Computed values

Ga6P5Sb (Cm, No. 8), Pb substituting for Ga (Pb_Ga) (site 1 of 4), 1 out of 18 / HSE06 (remark: doubtful: the cell isn't fully relaxed) / ΔE_sub: 1.93 eV
Ti2ZrHf2S10 (P3m1, No. 156), Bi substituting for Ti (Bi_Ti) (site 1 of 2), 1 out of 6 / MACE-MPA-0 (machine-learned potential) (remark: doubtful: it includes the strain energy of another functional's geometry) / ΔE_sub: 3.70 eV
Ga4PAsSb2 (I-4, No. 82), Te substituting for P (Te_P), 1 out of 4 / SevenNet-l3i5 (machine-learned potential) / ΔE_sub: 0.35 eV
YIr2Si2 (Cmme), Zr substituting for Y, 1 in 6 / optB88-vdW (remark: doubtful: it includes the strain energy of another functional's geometry) / ΔE_sub: 0.77 eV
Pb5S2SeTe2 (C2, No. 5), As substituting for S (As_S) (site 1 of 2), 1 out of 6 / r2SCAN / ΔE_sub: 1.61 eV
GaIn3As4 (P-4m2, No. 115), Zn substituting for In (Zn_In) (site 3 of 3), 1 out of 12 / HSE06 (remark: doubtful: it includes the strain energy of another functional's geometry) / ΔE_sub: 0.83 eV
dimolybdenum carbide (P-31m, No. 162), B substituting for C (B_C) (site 1 of 2), 1 out of 9 / SevenNet-l3i5 (machine-learned potential) / ΔE_sub: -0.37 eV
ZnIr2Mg3Si2 (P3m1, No. 156), Cd substituting for Mg (Cd_Mg) (next to 4 Ir, 4 Mg and 3 Si), 1 out of 12 / PBEsol / ΔE_sub: 0.53 eV